W3VS5Se3 [P3m1], neutral S-on-Se antisite (site 3 of 3), 36-atom cell, from the pure elements
functional: r2SCAN meta-GGA
remark: doubtful: it includes the strain energy of another functional's geometry
ΔE_f: -0.60 eV

orthorhombic Ag2SiO3 [Pmmn]
functional: DFT (PBEsol)
computed band gap: 0.00 eV

trigonal Sc2Hf3N4 [P-3m1], substitutional W on the Hf site (3-fold site), 1-in-12 replacement
functional: r2SCAN+SOC
remark: doubtful: it includes the strain energy of another functional's geometry
substitution energy E_sub: 1.43 eV

monoclinic Y3Au4Ga2 [C2/m], (010) surface, film 6.8 angstroms in thickness
functional: HSE06 hybrid DFT
N(E) within ~0.2 eV of E_F: 0.450 states/eV per atom

rhombohedral TaNb5C3 [R3], neutral Ta interstitial, periodic cell with 36 atoms
functional: HSE06 hybrid DFT
remark: doubtful: the average over energy may be far from the value at the Fermi level itself, and can even change the other way
N(E) within ~0.4 eV of E_F: 0.303 states/eV per atom

Sr3PtAl3Sn2 [P-62m]
functional: DFT-LDA
remark: doubtful: it includes the strain energy of another functional's geometry
formation energy: -0.60 eV atom⁻¹

Ba2CaPbSe4 [P2/m]
functional: r2SCAN meta-GGA
remark: doubtful
harmonic mean of the directional hole effective masses: 0.618 m₀

Pt2Ag, (11-20) surface slab, thickness ≈ 12 Å, indexed as {110} in the underlying cubic cell, Cu substituted for the outermost Ag
functional: HSE06 hybrid DFT
computed band gap: 0.00 eV

Cs2Cd2OSe2 [C2/m], (010) surface, 10.8 Å film
functional: HSE06 hybrid DFT
computed smallest direct gap: 2.562 eV

tetragonal Sc2ZrAlC [P4/mmm]
functional: WC
N(E) within ~0.4 eV of E_F: 0.419 states/eV per atom

hexagonal YRuGa [P-6m2], neutral Ga vacancy, periodic cell with 36 atoms
functional: HSE06 hybrid DFT
N(E) within ~0.4 eV of E_F: 0.471 states/eV per atom

tetragonal Ca2HfPt7P3 [I-4m2], neutral Hf-on-Ca antisite defect, periodic cell with 26 atoms
functional: HSE06 hybrid DFT
N(E) within ~0.4 eV of E_F: 0.289 states/eV per atom

tetragonal CaCuAs [I4_1md]
functional: r2SCAN meta-GGA
formation energy: -0.88 eV atom⁻¹

PdAu2Ag5 [Pbam]
functional: DFT (PBEsol)
compression modulus: 142 GPa

tetragonal NdIrSi3 [I4mm], neutral Nd vacancy, periodic cell with 25 atoms
functional: r2SCAN meta-GGA
N(E) within ~0.4 eV of E_F: 0.449 states/eV per atom
spin polarisation near the Fermi level: 27.63 %
net magnetic moment of the simulation cell (spin only): 12.76 μB
largest on-site spin moment: 2.794 μB

Ta4WSe10, Sb substituting for Ta (site 4 of 4) in a sheet, 1 in 8
functional: vdW-DF2
work function: 5.71 eV